DFT results

Task: estimate the r2SCAN result for HfZr6Zn5 (space group Immm).
Answer: mean Bader basin volume V_Bader of Hf 21.0 Å^3, mean Bader basin volume V_Bader of Zr 17.7 Å^3 and mean Bader basin volume V_Bader of Zn 20.5 Å^3

Q: What does r2SCAN give for Zr3AuN (space group Cmcm)?
A: The orbital-resolved DOS at E_F for Zr 4d (eV⁻¹ per Zr atom) is 0.83, the orbital-resolved DOS at E_F for Au 5d (eV⁻¹ per Au atom) is 0.15 and the orbital-resolved DOS at E_F for N 2p (eV⁻¹ per N atom) is 0.050.